bare Pt(111) surface, one impact of a neutral 6.8 eV Xe atom, incident at 30° from the normal, on a line that passes 0.39 Å from Pt at the top and 0.99 Å from Pt 2.3 Å below the top, slab at 0 K, depths below the host's highest atom, negative above it; r²SCAN molecular dynamics (remark: one trajectory, not a mean); depth of the projectile at t = 130.6 fs: -2.05 angstrom; depth of the projectile at t = 172.6 fs: -2.65 angstrom; depth of the projectile at t = 208.6 fs: -3.21 angstrom; depth of the projectile at t = 244.6 fs: -3.76 angstrom; depth of the projectile at t = 280.6 fs: -4.31 angstrom
bare W(100), one impact of a neutral 15 eV He atom, incident along the normal, on a line that passes 1.46 Å from W at the top and 1.59 Å from W at the top, slab at 0 K, depths below the host's highest atom, negative above it; r²SCAN molecular dynamics (remark: one trajectory, not a mean); depth of the projectile at t = 17.8 fs: 0.65 angstrom; depth of the projectile at t = 18.4 fs: 0.67 angstrom; depth of the projectile at t = 37 fs: 1.70 angstrom; depth of the projectile at t = 56.4 fs: 0.66 angstrom; depth of the projectile at t = 70.9 fs: -0.95 angstrom; depth of the projectile at t = 84.9 fs: -3.42 angstrom